Calculated properties

[r²SCAN+rVV10] HfF4(100), ligand transfer F* + SiCl4 → Cl* + SiFCl3, which hands Cl to a top Hf atom (originally bonded to 6 F; already with 1 Cl in place of as many F), 1.52 nm² cell (remark: this method missed its lab check on barriers): activation barrier relative to the adsorbed state = 0.86 eV, transition-state energy vs. reactants at infinite separation = 0.28 eV, reverse barrier height referenced to the adsorbed products = 0.80 eV, overall barrier including desorption (largest rise from any state to a later one) = 0.86 eV
[r²SCAN+rVV10] 4H-SiC(0001) passivated with one OH group per surface silicon, band of the O-H stretch of weakly hydrogen-bonded OH bonded to Mo and Si (2 modes per cell) at the reacting site after the step O-H* + MoO2Cl2 → O-MoO2Cl* + HCl, in-plane cell area of 1.0 nm² (remark: an idealized termination; the product may have lower forms): intensity-weighted centroid of the harmonic frequencies = 3591 cm⁻¹, harmonic band position after H → D exchange = 2613 cm⁻¹
[optB88-vdW//rev-vdW-DF2] Si2H6 adsorbed on Co/Si-terminated CoSi(100) precovered with 3.4 CO per nm², 1.17 nm² cell (remark: the same calculation in rev-vdW-DF2 missed its lab check on clean surfaces; it may split as it lands): adsorption energy E_ads (negative = bound) = -2.17 eV
[r²SCAN ΔSCF] amorphous In-Zn oxide (In:Zn = 1:3), Zn atom (neighbours O at 1.87, 1.87 and 1.90 Å; nearest metal Zn at 2.74 Å; 3.6 Å from the defect) at interstitial H (charge +1; as a hydroxyl; nearest metals Zn at 2.4 Å, Zn at 2.5 Å, In at 2.6 Å, In at 2.9 Å and Zn at 2.9 Å) (remark: not checked against measurements; a learned potential made the glass; includes a lasting rearrangement of the glass; without the cell's charged background, about 0.2 eV higher per unit of positive charge): E_B(Zn 2p) − ⟨E_B(Zn 2p, defect-free film)⟩ = 0.46 eV
[r2SCAN] amorphous In-Zn mixed oxide with a molar In-to-Zn ratio of 1:2, O atom (bonded to 2 In and 2 Zn at 2.02 to 2.46 Å), quenched structure 5, no defects (remark: such values missed their lab check; a learned potential made the glass): C_Q(¹⁷O) = -2.30 MHz, asymmetry η_Q of the quadrupole coupling tensor = 0.38
[DD-PBE0 on HSE06 geometries] polar orthorhombic HfO₂ [#29], defect pair of F on the O site and F on the O site (F(O)–F(O)), charge -1, spin 1/2, on the O site with 3 Hf at a mean 2.10 Å and the O site with 4 Hf at a mean 2.18 Å, about C1 symmetry, nucleus: Hf with 6 O at 2.09 to 2.26 Å, 3.19 Å from the atom with the most spin (remark: hardly checked against measurements for such a metal; this charge is never the stable one; the electron may be partly the host's own; the orbital term is left out, and may be large; the isotropic part lacks core polarization): isotropic hyperfine coupling constant of ¹⁷⁷Hf = -29.4 MHz, ¹⁷⁷Hf dipolar HFC A_dip (A∥ = A_iso + 2A_dip) = 6.76 MHz
[r²SCAN with half a core hole] amorphous In-Ga-Zn oxide (In:Ga:Zn = 1:4:1), O atom (of a hydroxyl; neighbours Ga at 1.87 Å (which has 5 O), Ga at 1.98 Å (5 O); H at 0.964 Å; 0.96 Å from the defect) at interstitial H (charge +1; as a hydroxyl; nearest metals Ga at 2.5 Å, Ga at 2.5 Å, Ga at 2.8 Å, Ga at 2.8 Å and In at 3.0 Å), 1 eV broadening, energy scale calibrated to ZnO's measured peak (remark: not checked against measurements; a learned potential made the glass): O K-edge absorption intensity at the top of peak 1 of 2 (as a cross section) = 1.46 Mb, O K-edge XANES peak height (absolute cross section, 2nd of 2 peaks) = 0.71 Mb
[r²SCAN+rVV10 with PBEsol's Born charges and ε∞] perovskite BaTiO₃:Y,F (1 Y_Ti + 1 F_O per 8 f.u.), stress-free P1 cell, most stable ordering found, pseudocubic frame with a ≤ b ≤ c, single-domain state at 0 K, strain held fixed (remark: this method missed its lab check; the cell is polar, so this may be a frozen ferroelectric's response): lowest principal static dielectric constant = 22.6
[r²SCAN with HSE06 band edges] zinc-blende AlP, vanadium on the Al site, dopant-favourable growth limit, (Δμ_V, Δμ_Al) = (-1.72, -1.37) eV with respect to the elements (remark: not checked against measurements): formation energy at the VBM for charge state +2 = 1.10 eV, formation energy at the VBM for charge state +1 = 1.08 eV, formation energy at the VBM for charge state 0 = 1.51 eV, formation energy at the VBM for charge state -1 = 3.72 eV, formation energy at the VBM for charge state -2 = 6.83 eV, formation energy for E_F in the middle of the band gap = 1.51 eV
[r²SCAN+rVV10] bare Cu(111), band of the antisymmetric deformation of CH3 bonded to Si (mixed with the antisymmetric deformation of CH3 bonded to N; umbrella of CH3 bonded to N; 7 modes per cell) at the reacting site after the step SiMe3(NMe2) → SiMe3* + NMe2*, 0.9 nm² cell (remark: such values missed their lab check in r2SCAN+rVV10; the product may have lower forms): ω_harm (lowest mode of the band) = 1412 cm⁻¹, highest harmonic normal-mode frequency within the band = 1440 cm⁻¹
[optB86b-vdW on r²SCAN geometries] Ni₃Si [#221], Ru diffusing by the vacancy mechanism, substitutional on the Ni site, paired with a Ni vacancy, chemical potentials limited by the elemental phases or spontaneous vacancy formation, competing compounds neglected (remark: the same calculation in r2SCAN missed its lab check; an upper bound; diffusion in real samples may be far faster): Q with thermal equilibrium vacancies (Ni-rich limit) = 2.56 eV, Q with thermal equilibrium vacancies (Si-rich limit) = 1.95 eV
[DD-r²SCAN] zinc-blende GaAs [F-43m], Se on As's site next to a vacancy of As, net spin 0 μB at charge 0 and 1 μB at charge -1 (remark: one charge is never the lowest (negative U); the same atoms are lower as another defect; it has rearranged away from the named sites; from an extrapolated curve; such values missed their lab check): relaxation energy in charge state 0, from the equilibrium geometry of charge state -1 = 0.39 eV
[RPBE//rev-vdW-DF2] HBr* → Br* + H* step on Si-terminated NbSi₂(101̄2) carrying a preadsorbed bromine density of 6.5 per nm², in-plane cell area 1.53 nm² (remark: not checked against measurements; the surface itself rearranges): reaction energy with each species adsorbed separately = -0.16 eV
[HSE06 on r²SCAN+rVV10 geometries] Mg-doped monoclinic ZrO₂ (P21/c) with Mg on 6.25% of cation sites and charge-compensating vacancies on 3.12% of O sites, coherent with the (001) plane of the polar phase at +2% biaxial strain, in its own most stable orientation, one SQS supercell (Zr₃₀Mg₂O₆₂) (remark: not checked against measurements): total energy relative to the ferroelectric orthorhombic (Pca2_1) film = -97.4 meV per formula unit
[r2SCAN] amorphous In-Ga oxide (In:Ga = 3:1), In atom (bonded to 5 O; 3.50 Å from the defect) at an O vacancy (charge 0; the missing O was bonded to 3 In and 1 Ga; nearest metals Ga at 1.6 Å, In at 2.0 Å, In at 2.3 Å, In at 2.7 Å and Ga at 3.4 Å) (remark: not checked against measurements; a learned potential made the glass; it may ionize in a larger cell; with the core hole its sign may differ): initial-state ΔBE(In 1s) vs. the In mean in the defect-free film = 0.01 eV, initial-state ΔBE(In 1s) vs. the same atom without the defect = 0.03 eV
[rev-vdW-DF2] O-precovered Mo(110) (11.4 O per nm²) with adsorbed Mo(C₆H₆), in-plane cell area 1.75 nm² (remark: the layer rearranges into a higher form than its reference, and a lower one may exist; the layer has a lower arrangement that the search missed): net QTAIM charge on the adsorbate = 0.74 e, adsorption-induced work function change = -1.10 eV, highest harmonic wavenumber of the adsorbate = 3129 cm⁻¹
[PBEsol] polar orthorhombic (Pca21) ZrO2 with La on 6.25% of the cation sites and compensating vacancies on 1.56% of the O sites, (111) film at -2% biaxial strain, one quasi-random Zr30La2O63 cell, uniform polarization reversal with the polar and spacer layers swapping roles (remark: the same calculation in r2SCAN+rVV10 missed its lab check; real films switch at far lower fields): intrinsic coercive field from the maximum slope of the switching path, forward = 4.3 MV/cm, ideal coercive field from the steepest point of the switching energy profile, backward = 1.6 MV/cm
[optB86b-vdW on r²SCAN geometries] AlOs [#221], Sc diffusing by the vacancy mechanism, Sc_Os + V_Os start, lowest-energy pair with Sc on the Al site, rich limits from the elemental phases or spontaneous vacancy formation, competing phases ignored (remark: the same calculation in r2SCAN missed its lab check; an upper bound; diffusion in real samples may be far faster): Q with thermal equilibrium vacancies (Os-rich limit) = 3.98 eV, Q with thermal equilibrium vacancies (Al-rich limit) = 3.25 eV
[r²SCAN on HSE06 geometries] rutile SnO2 [P42/mnm], Ir on Sn's site, charge +1, spin 1, about D2h symmetry, nucleus: Sn with 6 O at 2.06 to 2.12 Å, 3.73 Å from the atom with the most spin, mean of 4 alike: Voronoi atomic spin population ρ = -0.001 electrons
[RPBE] bulk diffusion of W in Rh (remark: the same calculation in r2SCAN missed its lab check): excess energy of W on a substitutional site over the most favorable W configuration there = 0.00 eV, energy of substitutional W paired with an Rh-site vacancy, relative to the lowest-energy W state there = 1.62 eV
[RPBE//rev-vdW-DF2] surface reaction CH₃OH* → CH₃O* + H* over Ru(101̄5) at a chd coverage of 1.2 per nm², 1.69 nm² cell, chd: 1,3-cyclohexadiene (remark: not checked against measurements): reaction energy with each species adsorbed separately = -0.77 eV
[RPBE on rescaled r²SCAN geometries] TaSi2 [P6222], free-standing 0.43 nm thick (10-11) film, 11 atomic layers, both faces Si-terminated and cut 0.67 Å above the next Si layer, 300 K, current along [11-2-3] (remark: not checked against measurements; functionals differ widely on its moments): ballistic conductance per unit width = 1.67 G₀/nm, G_ballistic/A = 0.299 ×10¹⁵ S/m², ratio of ballistic conductance per cross-sectional area to that of the bulk = 0.805, conductivity relative to bulk at the same constant relaxation time = 0.313, majority-spin fraction of the ballistic conductance = 50 %
[HSE06-D3(BJ)//r²SCAN+rVV10] CuBr in its bulk form [F-43m], etch reaction CuBr(s) + pyridine(g) → CuBr(py)(g) (py = pyridine) (remark: only r2SCAN+rVV10 has a lab check's verdict): overall reaction energy per removed atom = 0.72 eV
[PBEsol on HSE06 geometries] rock-salt MgO, defect pair of Al on the Mg site and a Mg monovacancy (Al(Mg)–V(Mg)), charge +1, spin 1, about C2v symmetry, nucleus: O with 5 Mg at 2.02 to 2.06 Å, 3.05 Å from the atom with the most spin, mean of 2 alike: ¹⁷O Fermi contact term = -2.41 MHz, electron–nuclear dipolar coupling constant T for ¹⁷O (A∥ = A_iso + 2T) = -4.08 MHz, ¹⁷O NQCC = -0.68 MHz, Voronoi atomic spin population ρ = 0.115 electrons